Simulation summary

cubic SrF₂, (001) in-plane biaxial strain of -0.75% by PBE0 → calculated E_g 9.85 eV
BiSb₃SeTe₅ (Cm) by r²SCAN+D3(BJ) (remark: doubtful: the gap is so narrow that the bands may be crossed or inverted) → calculated E_g 0.14 eV